[DFT (PBEsol)] P segregated at the Σ7 (321)[1̄11] symmetric tilt grain boundary in fcc Ir, one solute per 0.83 nm² of boundary area (remark: the same calculation in r2SCAN missed its lab check): lowest segregation energy, referenced to a substitutional site in bulk Ir (negative values favour segregation) = -1.94 eV